Simulation summary

## free-standing (001) slab of polar orthorhombic (Pca21) ZrO2 with 6 cation layers, c-axis polarization, 1×2 surface periodicity, positive face gaining and negative face losing 1 O²⁻ per 53 Å²
r²SCAN+rVV10 results
remark: not checked against measurements; rough, as the bare film leaves this phase
energy change from the bare film (per pair of charges put on the faces, negative if favorable): 1.537 eV

## a free-standing (001) film of 6 cation layers cut from polar orthorhombic (Pca21) HfO2, polar axis c, with 2 × (O replaced by 2 F) on each face per 26 Å² cell, faces named by its polarization as cut
LDA on r²SCAN+rVV10 geometries results
remark: not checked against measurements; the film left that phase as it relaxed, and what it became depends on the search; rough, as the bare film leaves this phase
energy change from the bare film (per O replaced by 2 F, taking up HF and giving off H2O, negative if favorable): -2.783 eV

## free-standing (001) slab of polar orthorhombic (Pca21) Hf0.5Zr0.5O2 with 8 cation layers, polarized along c, alternating planes of hafnium and zirconium, F⁻ attached to the positive face and fluorine substituted for oxygen on the negative face, 1 of each per 26 Å²
r²SCAN on r²SCAN+rVV10 geometries results
remark: not checked against measurements; rough, as the bare film leaves this phase
energy change from the bare film (per pair of charges put on the faces, taking up HF and giving off H2O, negative if favorable): -2.027 eV